DFT results

## Ta5Co (P4/mmm)
DFT-r2SCAN results
bulk elastic modulus: 212 GPa

## tetragonal ordered Zn0.4Hg0.6Te (I-4m2)
DFT-PBEsol results
bulk elastic modulus: 45 GPa

## trigonal CoIr2In3 (P-3m1)
PET-OMat-S (machine-learned potential) results
bulk elastic modulus: 152 GPa

## orthorhombic Zr3Se (Cmcm)
MACE-MPA-0 (machine-learned potential) results
bulk elastic modulus: 129 GPa

## La2AgGa (Fm-3m)
DFT-PBEsol results
bulk elastic modulus: 57 GPa

## trigonal Ge3Se2Te (P3m1)
rev-vdW-DF2 results
bulk elastic modulus: 40 GPa

## Mn2FePb3 (Cmmm)
DFT (LDA) results
bulk elastic modulus: 112 GPa

## Ce2FeRuSi2 (P-4m2)
MACE-MPA-0 (machine-learned potential) results
bulk elastic modulus: 60 GPa

## rhombohedral PbSn4Se5 (R-3m)
PET-MAD-S 1.6 (machine-learned potential) results
bulk elastic modulus: 49 GPa

## tetragonal CuSnSb2 (I-42d)
PET-OMAD-S (machine-learned potential) results
bulk elastic modulus: 52 GPa

## L12 TaIr3 (Pm-3m)
DFT-HSE06 results
bulk elastic modulus: 365 GPa

## cubic Fr2KAlCl6 (Fm-3m)
PET-MAD-S 1.6 (machine-learned potential) results
bulk elastic modulus: 23 GPa

## orthorhombic Ni3Al (Cmmm)
DFT-r2SCAN results
bulk elastic modulus: 201 GPa
experiment: Ni3Al (L1_2, Pm-3m): bulk modulus = 173.9 GPa

## fluorite-type CoSi2
WC results
bulk elastic modulus: 193 GPa
experiment: CoSi2 (Fm-3m): bulk modulus = 158 GPa (298 K, 660 A film on Si(100), from fitted C11 and C12, Brillouin scattering)

## monoclinic RbCN, P = 0.5 GPa
DFT-PBEsol results
bulk elastic modulus: 16 GPa

## RbKNaAs (P63mc), on the lattice of RbKNaSb
SOGGA results
bulk elastic modulus: 8 GPa

## trigonal GaAl2Bi3 (P3m1)
DFT-r2SCAN results
bulk elastic modulus: 44 GPa

## triclinic Co2NiPd2Al5 (P-1)
MACE-MPA-0 (machine-learned potential) results
bulk elastic modulus: 167 GPa

## NbCu2 (I4/mmm)
DFT-HSE06 results
bulk elastic modulus: 149 GPa

## monoclinic Ni5Co2Ag4 (Cm)
EAM (force field) results
bulk elastic modulus: 127 GPa

## tetragonal Au5Cu3 (I4mm)
HSE03 results
bulk elastic modulus: 138 GPa

## triclinic PdSe2Br6 (P-1)
rVV10 results
bulk elastic modulus: 16 GPa

## monoclinic InAl2P2Sb (Cm)
DFT-PBEsol results
bulk elastic modulus: 68 GPa

## trigonal Se (P3221)
MACE-MPA-0+D3(BJ) (machine-learned potential) results
bulk elastic modulus: 21 GPa
experiment: bulk modulus = 9 GPa